ScPuO4 (R-3m)
functional: r2SCAN
magnetic moment per atom: 0.50 μB per atom

Lu24Cu7NbO48 (P1)
functional: r²SCAN+U
remark: the magnetic order is undecided
magnetic moment per atom: 0.03 μB per atom